Calculated properties

Crystal  Space group  Theory  Remark  ΔHf [eV/atom]
Cu₂BiS₃  P2₁/c  DFT-PBEsol  -  -0.23
Au₃La  P4/mmm  DFT-PBE  -  -0.51
KAsGeO  R3m  MACE-MPA-0 (machine-learned potential)  doubtful: it relaxed to a cell whose proportions differ from the given one's by over 8%  -0.47
Ag₅SbS₄  Cmc2₁  MACE-MPA-0 (machine-learned potential)  -  -0.11
tetragonal Nb₄N₃  -  SevenNet-0 (machine-learned potential)  -  -0.94
CrMoB₄  P6̄m2  PET-OMat-S (machine-learned potential)  -  -0.41
MgSn7O8  R3m  DFT-PBEsol  doubtful: it includes the strain energy of another functional's geometry  -1.18
Ga6P5As  Pmm2  PET-OMat-S (machine-learned potential)  -  -0.40